Crystal; Symmetry; Method; Mean atomic volume [Å³ per atom]
Ni2InGa; P4/mmm, No. 123; r2SCAN; 13.5
Ag2Zn2Ga3; C2/m, No. 12; r2SCAN; 16.7
Y3NiPt2Pb3; P-62m, No. 189; r2SCAN; 21.9
BaAg2Te2; P-3m1, No. 164; r2SCAN+rVV10; 30.8